When an O atom (bonded to 1 In and 3 Zn; 3.30 Å from the defect) at interstitial H (charge -1; as a hydroxyl; nearest metals Zn at 2.5 Å, Zn at 2.6 Å, Zn at 2.6 Å, Ga at 2.7 Å and In at 2.7 Å) in In-Ga-Zn oxide (amorphous, 2:1:3 metal atomic ratio) is calculated with LAK on r2SCAN geometries (remark: such values missed their lab check; a learned potential made the glass; it may ionize in a larger cell; metals trap two of the electrons, and in HSE06 such forms are almost never as stable as charge +1; the sign means little, as η is near 1), the quadrupole coupling C_Q of ¹⁷O is -2.01 MHz.
When an O atom (bonded to 1 In, 1 Ga and 1 Zn; 3.88 Å from the defect) at interstitial H (charge +1; as a hydroxyl; nearest metals Zn at 2.5 Å, Ga at 2.7 Å, In at 2.8 Å, Zn at 3.0 Å and Zn at 3.1 Å) in In-Ga-Zn oxide (amorphous, 1:3:6 metal atomic ratio) is calculated with HSE06 on r2SCAN geometries (remark: such values missed their lab check; a learned potential made the glass), the quadrupole coupling C_Q of ¹⁷O is 5.81 MHz.
We ran HSE06 on r2SCAN geometries on an O atom (bonded to 3 In at 2.08 to 2.18 Å) in amorphous In-Zn mixed oxide with a molar In-to-Zn ratio of 2:1 (undefected host, quenched structure no. 8) (remark: such values missed their lab check; a learned potential made the glass) and found that its quadrupole coupling C_Q of ¹⁷O is 3.35 MHz.
We ran r²SCAN on an O atom (bonded to 3 In and 1 Ga at 1.93 to 2.26 Å) in In-Ga-Zn oxide (amorphous, 4:1:1 metal atomic ratio) (undefected host, quenched structure no. 5) (remark: such values missed their lab check; a learned potential made the glass) and found that its quadrupole coupling C_Q of ¹⁷O is -2.34 MHz and its field-gradient asymmetry η is 0.58.